Formula; Symmetry; Functional; Result; expt.
RbMg3ZnPAs2; Pmm2; r2SCAN meta-GGA; atomic volume 24.4 Å³ per atom; -
ordered Ga0.5Al0.5Sb; P3m1; PET-OMAD-S (machine-learned potential); "C44 22.57 GPa; VRH Poisson's ratio 0.271; hardness (Vickers, empirical estimate) 3.973 GPa; polycrystalline longitudinal elastic wave velocity v_l 4.135 km/s; polycrystalline transverse sound velocity 2.317 km/s; elastic-constant Debye temperature T_D 250.4 K"; Ga0.5Al0.5Sb (alloy, F-43m): Knoop hardness = 335 kgf/mm², or 3.29 GPa (polycrystal)
Sc2InAlN4; P2/m; DFT (PBEsol); ε_s 50.7; -
Ba2AuP; Fm-3m; WC; calculated smallest valence-to-conduction band gap at the same k-point 0.799 eV; -